* amorphous In-Ga-O with In:Ga = 3:1, H atom (of a hydroxyl; nearest O at 1.028 and 1.59 Å; its O has In at 2.15 Å (which has 3 O), In at 2.20 Å (6 O)) at interstitial H (charge -1; as a hydroxyl; nearest metals In at 2.6 Å, In at 2.6 Å, In at 2.9 Å, In at 3.2 Å and In at 3.5 Å): LAK on r²SCAN geometries (remark: such values missed their lab check, which had only other elements; a learned potential made the glass; metals trap two of the electrons, and in HSE06 such forms are almost never as stable as charge +1) quadrupole coupling C_Q of ²H 0.140 MHz, field-gradient asymmetry η 0.20
* chd* → cyclo[CH2CHCHCHCHCH]* + H* on Mo(110) with 10.7 F nm⁻² preadsorbed, 1.12 nm² cell, chd: 1,3-cyclohexadiene: optB88-vdW//rev-vdW-DF2 (remark: the same calculation in rev-vdW-DF2 missed its lab check on clean surfaces' barriers; the layer rearranges into a higher form than its reference, and a lower one may exist; the layer has a lower arrangement that the search missed) activation barrier from the adsorbed reactant 0.28 eV
* monoclinic zirconia (P2_1/c), interstitial hydrogen atom adjacent to calcium incorporated on the zirconium sublattice, lowest-energy configuration for each charge state: HSE06 (remark: not checked against measurements) lowest principal value of the elastic dipole (positive if it expands the crystal) (charge -1, Fermi level at the valence band top) 5.2 eV, middle principal value of the elastic dipole (positive if it expands the crystal) (charge -1, Fermi level at the valence band top) 7.7 eV, highest principal value of the elastic dipole (positive if it expands the crystal) (charge -1, Fermi level at the valence band top) 16.1 eV
* amorphous Ga-Zn-O with Ga:Zn = 1:1, Ga atom (bonded to 4 O; to 5 O without the defect; 2.29 Å from the defect) at an O vacancy holding one H (charge -1; as H on metal; the missing O was bonded to 2 Ga and 2 Zn; nearest metals Ga at 1.7 Å, Zn at 2.1 Å, Ga at 2.3 Å, Zn at 2.4 Å and Zn at 2.8 Å): HSE06 on r²SCAN geometries (remark: such values missed their lab check; a learned potential made the glass; it may ionize in a larger cell; metals trap two of the electrons) quadrupole coupling C_Q of ⁷¹Ga -21.5 MHz